Computed values

According to r²SCAN+rVV10, Ga3AsO6 (space group R3m) has a magnetic moment per atom of 0.0 Bohr magnetons per atom.
According to r2SCAN, NbThB4 (space group No. 65) has a magnetic moment per atom of 0.0 Bohr magnetons per atom.
According to r2SCAN, MoMgCa2O6 (space group No. 146) has a magnetic moment per atom of 0.0 Bohr magnetons per atom.
At the PBEsol level, Zn2CuNi8Si12P (space group No. 216) shows a magnetic moment per atom of 0.0 Bohr magnetons per atom.